Heusler Co2MnGa [Fm-3m], (110) surface, 6.0 Å film / DFT (PBEsol) / average distance from each atom to its closest neighbor: 2.385 Å / height difference between the highest and lowest nuclei in the film: 4.251 Å / shortest nearest-neighbor distance: 2.331 Å
Ga4N2PSb [Pmm2], neutral Ga-on-Sb antisite, 32-atom cell, from the pure elements / r²SCAN+SOC (remark: doubtful: it includes the strain energy of another functional's geometry) / formation energy E_f: -1.3 eV
S5 Se3 Sn3 Ti1 [#1], neutral sulfur-site vacancy (site 2 of 5), cell size N_atoms = 24 / HISS / density of states within about 0.4 eV of the Fermi energy: 0.102 states/eV per atom
Ag1 Se2 Y1 [#19], (001) facet, t_film = 6.8 Å / HSE06 hybrid DFT / ionization potential (IP): 6.9 eV
Ag1 La5 Sn2 [#139], zinc substitutional on silver, on 1 of 4 sublattice sites / r2SCAN meta-GGA / ΔE_sub: -0.1 eV
Ba3 In4 Sr2 [#164], sodium substitutional on strontium, on 1 of 8 sublattice sites / r2SCAN meta-GGA / lattice parameter a: 5.948 Å / cell parameter along the c axis: 11.11 Å / average distance from the dopant site to its 14 nearest neighbors: 3.868 Å / volume change per atom: -0.627 %
Ta1 Ti8 [#139] / DFT (PBEsol) / average volume per atom: 17 Å^3/atom
CsI2Br [Pnma] / DFT (PBEsol) / calculated band-gap energy: 1.9 eV
Hf2 Mo1 Pt1 Si2 [#26], (110) facet, t_film = 10.1 Å / MACE-MPA-0 (machine-learned potential) / surface energy per unit area: 2.4 J/m2
Cd2 Hg1 Se5 Zn2 [#160], (11-20) facet, t_film = 6.3 Å / DFT (PBEsol) / ionization potential (IP): 5.6 eV
Ge1 S1 Sn1 Te1 [#6], atomically thin sheet, N = 2 layers / SCAN+rVV10 (remark: doubtful) / ionization potential (IP): 5.0 eV
Br5 Sb1 Sr4 [#12], (100) facet, t_film = 9.2 Å / r2SCAN meta-GGA / ionization potential (IP): 3.7 eV
Cu2 Sn1 Sr1 [#166], (11-20) facet, t_film = 4.4 Å / DFT (PBEsol) / E_vac − E_CBM: 3.2 eV
Al6 As1 P2 Sb3 [#156], neutral phosphorus-site vacancy (site 2 of 2), cell size N_atoms = 48 / optB88-vdW / calculated gap between the highest occupied and lowest unoccupied levels: 0.000 eV
Al4 Co2 Cu1 Ru1 [#139], (100) facet, t_film = 3.9 Å / r2SCAN meta-GGA / average distance from each atom to its closest neighbor: 2.486 Å / height difference between the highest and lowest nuclei in the film: 2.341 Å / shortest nearest-neighbor distance: 2.464 Å
orthorhombic TiPd martensite, (100) facet, t_film = 11.3 Å / HSE12s (remark: doubtful: it includes the strain energy of another functional's geometry) / surface energy per unit area: 1.8 J/m2
Co7 Fe1 [#225], manganese substitutional on iron, on 1 of 4 sublattice sites / DFT (PBEsol) / density of states within about 0.4 eV of the Fermi energy: 1.215 states/eV per atom / spin polarization P close to the Fermi level: -38.06 % / largest atomic spin magnetic moment: 2.511 μ_B
Ce1 Ru1 Sn1 [#12], (001) facet, t_film = 9.6 Å / DFT (PBEsol) / surface energy per unit area: 1.3 J/m2
Ga5 Mg1 O8 [#216] / MS2 (remark: doubtful: it includes the strain energy of another functional's geometry) / enthalpy of formation: -1.9 eV atom⁻¹
Hf3 N1 Ti1 [#221] / r2SCAN meta-GGA / density of states within about 0.4 eV of the Fermi energy: 0.861 states/eV per atom / Hill shear modulus: 92.05 GPa / Young's modulus E in the Hill approximation: 230.8 GPa / elastic stiffness constant C11: 263.7 GPa / elastic stiffness constant C12: 102.5 GPa / elastic stiffness constant C44: 100.6 GPa
Mo1 Nb4, thin film exposing the (110) face, thickness ≈ 10 Å, indexed as {310} in the underlying cubic cell, W substituted for the outermost Nb / HSEsol / electron work function: 4.2 eV
NbMnCoGa [F-43m], (110) surface, 6.2 Å film / HISS (remark: doubtful: it includes the strain energy of another functional's geometry) / surface energy per unit area: 0.7 J/m2
F6 Mn2 Sr1 [#12], (010) facet, t_film = 8.1 Å / DFT (PBEsol) (remark: not the ground state) / calculated band-gap energy: 2.0 eV
Ca1 Co1 Ga4 [#51], (001) facet, t_film = 20.3 Å / r2SCAN meta-GGA / electron work function: 3.2 eV
Pd1 Ti5 [#123], neutral titanium-on-palladium antisite, cell size N_atoms = 24 / r2SCAN meta-GGA / mean outward relaxation of the nearest neighbours around the defect: 0.015 Å / largest displacement magnitude among host-lattice atoms: 0.057 Å
Cd4 Mg1 O8 Zn3 [#1] / r2SCAN meta-GGA / enthalpy of formation: -1.6 eV atom⁻¹
RbLuPo2 [R-3m] / r²SCAN+D3(BJ)-ATM+SOC / average volume per atom: 38 Å^3/atom
Bi2 S1 Sc2 Sr2 [#139], (100) facet, t_film = 12.2 Å / r2SCAN meta-GGA / density of states within about 0.2 eV of the Fermi energy: 0.817 states/eV per atom
Co2 La4 Mg3 [#10], (110) facet, t_film = 6.6 Å / HSE06 hybrid DFT / calculated band-gap energy: 0.0 eV
Ca1 Ga2 Pt1 [#63], (001) facet, t_film = 13.8 Å / r2SCAN meta-GGA (remark: doubtful) / density of states within about 0.2 eV of the Fermi energy: 0.449 states/eV per atom
As2 Cd1 Li2 Zn1 [#115] / r2SCAN meta-GGA / average volume per atom: 19 Å^3/atom
Au1 Hg1 Ni10 [#12] / PBEsol+DMFT / largest persistent d-electron local moment in the paramagnet: 0.332 μ_B / largest instantaneous d-electron local moment: 1.026 μ_B / quasiparticle mass enhancement: 2.363